Computed values

chlorine-covered α-cristobalite SiO2(101) at 4.9 Cl atoms/nm², etch step (*O)2SiCl2 + HF(g) → (*O)SiCl2F + *OH (HF breaking the Si-O back bond; once the site has reacted with 1 HCl), simulation cell of 1.63 nm² by HSE06-D3(BJ)//r2SCAN+rVV10 with a CCSD(T) cluster correction (remark: r2SCAN+rVV10 missed its lab check on barriers) → E(TS) − E(adsorbed reactants) 1.51 eV, transition-state energy relative to the separated reactants 1.35 eV, ΔE‡_rev 1.02 eV, overall energy barrier (largest rise from any state to a later one) 1.51 eV
reaction Rh(C2H4)(Cp)* → Rh(Cp)* + C2H4* on Rh(100) by optB88-vdW//rev-vdW-DF2 (remark: the same calculation in rev-vdW-DF2 missed its lab check; a bond is so stretched that an adsorbate may be little more than its pieces; a pose with a barely broken bond is lower; the barrier may be far too high, as the path may not begin at the reactant's lowest pose) → activation energy from the adsorbed reactant 0.60 eV
cubic boron nitride, complex of substitutional Mg on the B site and a B vacancy, charge -1, spin 1/2, about C1 symmetry, nucleus: B with 4 N at 1.51 to 1.58 Å, 1.51 Å from the atom with the most spin by hybrid DFT (HSE06) (remark: the ground state is unsure; in a test radical the isotropic part was over 25% off the all-electron value) → smallest-magnitude ¹¹B A-tensor principal component -13.1 MHz, boron-11 HFC principal value (second largest in magnitude) -20.7 MHz, boron-11 HFC principal value (largest in magnitude) -21.6 MHz, core-polarization correction to the ¹¹B Fermi-contact hyperfine coupling 1.98 MHz
the reaction HCl* → Cl* + H* on Si-terminated IrSi(011) (axes b < a < c) precovered with 12.7 F per nm², 1.57 nm² cell by harmonic transition-state theory on rev-vdW-DF2 (remark: this method missed its lab check on clean surfaces' barriers; the layer has a lower arrangement that the search missed; the surface itself rearranges; counts from the reactant's rearranged layer; the search may have missed a lower arrangement of the layer; may include a further rebuilding of the surface; the layer is metastable; any barrier to entering the layer is left out; only an estimate, as no saddle converged) → base-10 logarithm of the reaction probability per incident gas molecule at 300 °C, if not blocked by the layer -1.1
H elimination from adsorbed cyclo[CH2CH2CH2CH2CH2CH] to cyclo[CH2CH2CH2CH2CHCH]* and H* on the tetragonal MoSi2(110) surface terminated by both Mo and Si by rev-vdW-DF2 (remark: not checked against measurements) → reaction energy at infinite separation of the adsorbed species -0.14 eV
4H-carborundum, complex of substitutional B on the Si site and substitutional Cl on the C site, lowest-energy structure taken separately for each charge by hybrid DFT (HSE06) (remark: not checked against measurements) → relaxation volume of the defect with charge +2, electron chemical potential at the VBM 3.4 Å³, ΔV_rel (q = +2, EF = EC) 4.1 Å³, strain derivative of the defect formation energy, dE_f/dε, for biaxial tension in the (001) plane, q = +2, EF at the VBM -183 meV/%, strain sensitivity of the defect formation energy under [100] uniaxial tensile stress, signed minimum over orientations (q = +2, Fermi level at VBM) -93 meV/%, upper limit over orientations of the formation energy vs. tensile strain slope, uniaxial stress along [100], charge +2, Fermi energy at the valence band edge -31 meV/%
abstraction reaction SiCl(CH3)3 + SiCl3 → Si(CH3)3 + SiCl4 in the gas phase by ωB97M-V//ωB97X-D3(BJ) → molar reaction enthalpy ΔrH at T = 298 K 39.3 kJ/mol, reaction Gibbs free energy (T = 100 °C, p = 1 bar) 44.4 kJ/mol, reaction Gibbs free energy (T = 200 °C, p = 1 bar) 45.9 kJ/mol, reaction Gibbs free energy (T = 300 °C, p = 1 bar) 47.3 kJ/mol, reaction Gibbs free energy (T = 400 °C, p = 1 bar) 48.8 kJ/mol
Si0.5Ge0.5(100)-p(2×2) buckled dimers + 9.8 H/nm² (adsorbed on the bare surface), surface area of 1.23 nm² per cell by r2SCAN+rVV10 (remark: a rebuilt layer, which a real surface needn't reach; one random arrangement of the alloy) → Bader charge state (average net charge) of newly added H attached to 1 Si -0.67 e, average H–Si bond length of added H bonded to 1 Si 1.491 Å